First-principles data

Crystal & Symmetry & Functional & Result \\
\hline
BaGaGe$_2$Pd & #119 & r2SCAN meta-GGA & real dielectric function ε$_1$(633 nm) -4.7; imaginary part of the dielectric constant at a wavelength of 633 nm 21 \\
Br$_3$Hg$_3$Sb & #6 & r2SCAN+rVV10 & hole effective mass along b 0.066 m0; m$_h$* along c 1.3 m0; m$_h$* (⊥ bc plane) 4.5 m0 \\
Ag$_2$CaS$_4$Sn & #23 & r2SCAN shifted to the HSE06 gap & zero-frequency electronic refractive index 2.44; high-frequency dielectric constant ε$_∞$ 5.96; real part of the complex refractive index at 589 nm 2.63; birefringence Δn at long wavelengths 0.148; 589 nm birefringence 0.196; photon energy hν at the 1 per micron onset of direct absorption 2.56 eV \\
GeNb$_6$Pt & #200 & r2SCAN meta-GGA & E$_{form}$ -0.37 eV/atom \\
CeRhSi3 & I4mm & r2SCAN meta-GGA & interband ε$_2$ at 3 eV 16; interband ε$_2$ at 5 eV 9.3 \\
As$_2$CaPd$_2$ & #129 & r2SCAN meta-GGA & position of the reflectivity dip 440 nm; minimum reflectance of the dip 27 % \\
Rb2SrThO4 & P2/m & r2SCAN meta-GGA & electron effective mass along the b axis 0.48 m0; electron effective mass at 6° from the normal to the bc plane 0.56 m0; electron effective mass at 6° from the c axis 0.70 m0 \\
LaMn2Pt3 & P6/mmm & r2SCAN meta-GGA & elastic shear modulus 69.7 GPa; Young's modulus (Y) 180 GPa; Poisson's ratio 0.29; ρ 12.4 g cm⁻³; hydrostatic bulk modulus 141 GPa; universal anisotropy factor A$_U$ 0.11 \\
HfTiZn$_2$ & #123 & r2SCAN meta-GGA & ħω_p (intraband, unscreened) 2.25 eV; smallest principal value of unscreened ħω_p 2.19 eV; lowest bulk plasmon energy 15.60 eV; localized surface plasmon resonance quality factor −ε$_1$/ε$_2$ at 633 nm 0.07; percentage of solar radiation absorbed by an opaque slab 44 %; visible light transmittance of a 10 nm film 23 % \\
Ge$_2$HfLi$_2$Rh$_2$Zr & #115 & r2SCAN+SOC & bandgap (r2SCAN, SOC included) 1.68 eV \\
C6H12N2O2S & P-1 & r2SCAN+rVV10 & elastic stiffness C24 1.9 GPa; elastic stiffness C25 -0.3 GPa; elastic stiffness C26 -1.7 GPa; elastic stiffness C34 0.2 GPa; elastic stiffness C35 -0.1 GPa; elastic stiffness C36 1.7 GPa \\
C6H4BrHgNO2 & C2/c & r2SCAN+rVV10 & bulk modulus K 18 GPa \\
SrSnO3 & C2221 & r2SCAN meta-GGA & energy separation between the two highest valence bands 0.00 eV \\
TiZn$_4$ & #74 & r2SCAN meta-GGA & elastic shear modulus 49.2 GPa; Young's modulus (Y) 128 GPa; Poisson's ratio 0.30; ρ 7.05 g cm⁻³; hydrostatic bulk modulus 107 GPa; universal anisotropy factor A$_U$ 0.60 \\
F$_4$HgTl$_2$ & #65 & r2SCAN shifted to the HSE06 gap & refractive index at 589 nm for light polarized along a 1.80; real part of the refractive index for E ∥ b at 589 nm 1.82; refractive index along the c axis at 589 nm 1.88 \\
Nb$_3$O$_8$Rb & #59 & r2SCAN+SOC & spin-splitting energy ΔE (VB) 0.00 meV; VB spin-splitting coefficient α 0.00 eV Å; spin splitting Δ$_{CB}$ 0.00 meV; spin-splitting strength α in the conduction band 0.00 eV Å \\
CuF$_4$Mg & #140 & r2SCAN+U & average Bader volume of Cu 9.2 Å³; average Bader volume of Mg 4.8 Å³; average Bader volume of F 12.1 Å³ \\
La$_2$OY$_2$ & #123 & r2SCAN+rVV10 & real dielectric function ε$_1$(633 nm) -8.0; imaginary part of the dielectric constant at a wavelength of 633 nm 18 \\
SrMoO3 & Ibam & r2SCAN+U shifted to the HSE06 gap & photon energy hν at the 10 per micron onset of direct absorption 1.69 eV; maximum theoretical PV efficiency for a 0.5-micrometer-thick absorber (direct absorption only) 21.1 % \\
MgRuSn & Imma & r2SCAN meta-GGA & interband ε$_2$ at 3 eV 8.2; interband ε$_2$ at 5 eV 7.5 \\
CsNaNpBr6 & P-31c & r2SCAN+rVV10 & μ$_{0M}$ 0.095 T \\
NiO$_9$Se$_3$ & #9 & r2SCAN+U & mean Bader charge on nickel atoms 1.46 e; mean Bader charge on selenium atoms 2.64 e; mean Bader charge on oxygen atoms -1.04 e \\
MgNbO$_6$Ta & #18 & r2SCAN meta-GGA & principal EFG component V$_{zz}$ at the Ta site 16.6 ×10²¹ V/m²; η of the EFG at Ta 0.45; magnitude of the Ta quadrupole coupling constant 1274 MHz; highest Ta NQR frequency 267 MHz; principal EFG component V$_{zz}$ at the Nb site 7.20 ×10²¹ V/m²; η of the EFG at Nb 0.32 \\
ZnVSi2O6 & C2/c & r2SCAN+U & mean Bader charge on zinc atoms 1.36 e; mean Bader charge on vanadium atoms 1.56 e; mean Bader charge on silicon atoms 3.33 e; mean Bader charge on oxygen atoms -1.60 e \\